crystal; case; theory; remark; harmonic vibrational frequency [cm^-1]
low quartz (SiO2); C–H complex (C_O–H_i), charge -1, C1 symmetry, local vibrational mode: the 2nd highest of 2, a bend or wag of H across its bond to C, in a phonon gap; HSE06 at r²SCAN's lattice; its lab check passed, but had no case like this; 937